Q: What does DFT-PBEsol give for BrNZr in P4/nmm, No. 129 (with the lattice vectors of ThNBr)?
A: The mean distance to the nearest neighbour is 2.539 Å and the mean distance from the Zr site to its 4 nearest neighbours is 2.180 Å.

Q: What does DFT-r2SCAN give for Zr4TaAl in Amm2?
A: The formation energy is -0.11 eV per atom.

Task: estimate the M06-SX result for Ga5AlP4As2 in P3m1 (+1% uniaxial strain along [11-20]).
Answer: calculated band gap 1.15 eV

Q: What does WC give for AgHI₂ in I4/mcm, No. 140?
A: The calculated band gap is 0.81 eV.

Q: What does EAM (force field) give for intermetallic CoPt₂Ni₂ in I4mm, No. 107?
A: The shear modulus (Hill average) is 56.34 GPa, the Young's modulus (Hill average) is 154.5 GPa, the elastic constant C11 is 293.0 GPa, the elastic constant C12 is 145.7 GPa, the elastic constant C13 is 182.5 GPa and the elastic constant C33 is 211.1 GPa.

Task: estimate the PET-OMAD-S+D3(BJ) (machine-learned potential) result for As₂S₃Sb₂Se₃ in R3m, No. 160 (remark: without LO-TO splitting).
Answer: highest zone-center phonon frequency 293 cm⁻¹

Q: What does DFT-PBEsol give for Hf2AuCu in P4/mmm?
A: The density of states within about 0.2 eV of the Fermi level is 1.104 states/eV per atom, the mean Fermi velocity is 2.759 10⁵ m/s, the shear modulus (Hill average) is 23.70 GPa, the Young's modulus (Hill average) is 67.56 GPa, the elastic constant C11 is 161.2 GPa and the elastic constant C12 is 145.6 GPa.

Q: What does PET-OMAD-S (machine-learned potential) give for C₄GeSi₃Sn₂ in R3m, No. 160 (under an applied pressure of 4.5 GPa) (remark: without LO-TO splitting)?
A: The highest zone-center phonon frequency is 840 cm⁻¹.

Q: What does DFT-HSE06 give for hafnium titanium nickel silicide (HfTiNi₂Si₈) in P2/m, No. 10?
A: The volume is 14.9 Å³ per atom.

Q: What does DFT-HSE06 give for copper cadmium gallium telluride (CuCd₂GaTe₄) in I4̄2m, No. 121?
A: The calculated band gap is 1.28 eV.

Q: What does DFT-r2SCAN give for AsGaInP in P222₁, No. 17?
A: The volume is 24.2 Å³ per atom.

Q: What does PET-OMAD-S (machine-learned potential) give for AlB2-type B₂Mg in P6/mmm, No. 191 (-1.5% [112̄0] uniaxial strain)?
A: The energy relative to the unstrained cell is 2.950 meV/atom and the uniaxial stress, positive in tension is -6.473 GPa.

Q: What does DFT-r2SCAN give for barium copper germanide (BaCuGe₂) in R3̄m, No. 166 (with the lattice vectors of BaPdGe₂) (remark: doubtful)?
A: The resistivity at 300 K is 117.3 μΩ cm.

Q: What does DFT-PBEsol give for Ba₂Cu₂HfS₂Se₃ in C2/m, No. 12?
A: The formation energy is -1.38 eV per atom.

Q: What does DFT-PBEsol give for strontium lutetium selenide (SrLu₂Se₄) in Fd3̄m, No. 227 (remark: without LO-TO splitting)?
A: The highest zone-center phonon frequency is 197 cm⁻¹.

Task: estimate the DFT-PBEsol result for scandium indium carbide (Sc₂In₂C) in R3̄m, No. 166.
Answer: formation energy -0.48 eV per atom